First-principles data

cubic Nb3Cr (Fm-3m) by r²SCAN+SOC => volume per atom 16.3 A^3/atom
cubic LiBa4B3N6 (Im-3m) by HSE06 => volume per atom 17.2 A^3/atom
orthorhombic Cd3MgS3Se (Pmm2) by r2SCAN => volume per atom 25.5 A^3/atom
trigonal FrK2H3 (P-3m1) by PET-MAD-S 1.6+D3(BJ) (machine-learned potential) => volume per atom 26.1 A^3/atom
tetragonal Zr4NbPd3 (P4/mmm) by PET-MAD-S 1.6 (machine-learned potential) => volume per atom 19.1 A^3/atom
In7GaSe5S3 (Pm) by rVV10 => volume per atom 28.8 A^3/atom
SnGe6Si (I-4) by PET-OMat-S (machine-learned potential) => volume per atom 24.8 A^3/atom
orthorhombic Ta2WSn (Ama2) by r²SCAN-L => volume per atom 18.0 A^3/atom